DFT results

At the DFT (r2SCAN) level, monoclinic Sc6Sn2SiTe3 (C2/m, monoclinic) (at p = 0.5 GPa) shows a lowest zone-center optical phonon frequency (negative if imaginary) of 76.02 cm^-1. According to DFT (r2SCAN), cubic LiHfPtIn (F-43m, cubic) has a mh* (harmonic average over directions) of 0.543 m_0. According to r²SCANh, cubic CaZn3O4 (P-43m, cubic) has a calculated smallest direct gap of 2.796 eV. At the DFT-PBEsol level, Ba4LiZn (P4/mmm) shows a N(E) within ~0.2 eV of EF of 1.200 states/eV per atom, a shear modulus (VRH average) of 9.32 GPa, an E_Hill of 22.29 GPa, a single-crystal elastic constant C11 of 28.15 GPa, a single-crystal elastic constant C12 of 5.75 GPa and a single-crystal elastic constant C13 of 6.27 GPa. At the r²SCAN+D3(BJ) level, monoclinic BeZnI2Br2 (C2, monoclinic) (remark: doubtful) shows a me* of 0.88 m_0. At the hybrid DFT (HSE06) level, Sr2AgAu4Sb3 (P-4m2) (on the lattice of Ba2AgAu4Sb3) shows a calculated E_gap of 0.00 eV. At the DFT (r2SCAN) level, rhombohedral ordered Ge0.3Si0.7 (R3m, rhombohedral) (-0.75% (0001) biaxial strain) shows an E_strain of 1.627 meV atom⁻¹ and an average of the two in-plane principal stresses (tension taken as positive) of -1.687 GPa. According to DFT (LDA), monoclinic NaCrTiS4 (Cm, monoclinic) (at p = 10 GPa) has a largest local spin magnetic moment μ_spin of 2.429 μ_B. According to DFT-PBEsol, BeZn4SeTe4 (Imm2) has a calculated E_gap of 1.37 eV. At the mBEEF level, trigonal HfRePtSe6 (P3m1, trigonal) shows a N(E) within ~0.2 eV of EF of 0.379 states/eV per atom, a spin polarization ratio near the Fermi energy of 29.31 % and a largest local spin magnetic moment μ_spin of 1.543 μ_B. According to HSE06+D3, hexagonal BCl3 (P63/m, hexagonal) (at p = 3 GPa) has a calculated smallest direct gap of 6.165 eV. According to DFT-PBEsol, orthorhombic ordered Ge0.1Si0.9 (Imm2, orthorhombic) has a cell volume per atom of 20.3 Å3/atom. According to PET-OMat-S (machine-learned potential), LiHfIrPb (F-43m) has a B0 of 132 GPa. According to PET-MAD-S 1.6 (machine-learned potential), cubic ordered Mg0.75Cd0.25Te (P-43m, cubic) (-1% uniaxial strain parallel to [111]) has an E_strain of 0.447 meV atom⁻¹ and an axial stress under uniaxial loading (tensile positive) of -0.442 GPa. According to HSEsol, Zr2Nb2CO3 (Cmmm) has a calculated E_gap of 0.00 eV. According to DFT-PBEsol, Ca2LaTaO6 (C2/m) (+3.38% shear strain between [100] and [010]) (remark: without LO-TO splitting) has a maximum zone-center phonon frequency (no LO-TO splitting) of 763 cm^-1. According to DFT (r2SCAN), cubic Na2Rh (Fm-3m, cubic) (at p = 3 GPa) has a cell volume per atom of 22.0 Å3/atom. According to DFT (r2SCAN), wurtzite CdSe (uniaxial [11-20] strain of +1.5%, laterally clamped) (remark: doubtful) has an average ε∞ of 6.432 and a directionally averaged long-wavelength refractive index of 2.536. In experiments on unstrained CdSe (P63mc), the electronic permittivity is 6 and the refractive index is 2.4 (at 4300 nm). According to DFT (r2SCAN), TiSiC2 (P-4m2) (+1% uniaxial strain along [001]) has a mean lateral strain ε_lat of -0.313 %. At the CHGNet 0.3.0+D3(BJ) (machine-learned potential) level, monoclinic Rb2BiSbO4 (C2, monoclinic) (+1.5% uniaxial strain parallel to [100]) shows an E_strain of 0.354 meV atom⁻¹ and an axial stress under uniaxial loading (tensile positive) of 0.385 GPa. At the DFT (r2SCAN) level, tetragonal B2NP (P-4m2, tetragonal) (at p = 2 GPa) shows a cell length a of 2.896 Å, a c-axis length of 8.143 Å, a D_calc of 3.240 g/cm³, an average nearest-neighbor distance ⟨dNN⟩ of 1.746 Å, a shortest N–X distance (X in the first shell) of 1.671 Å and a maximum first-shell N–neighbour separation r_max of 1.685 Å. According to DFT-PBEsol, cubic MgPd2Ag (Fm-3m, cubic) has a B0 of 131 GPa. According to DFT (r2SCAN), TiMoGe2Si2 (Amm2) (+2% uniaxial strain along [001], other dimensions held) has a lowest zone-center optical phonon frequency (negative if imaginary) of 134.8 cm^-1. According to r²SCAN+D3(BJ), hexagonal W2AlC (P63/mmc, hexagonal) (-0.75% (10-10) biaxial strain) has a cell volume per atom of 12.8 Å3/atom.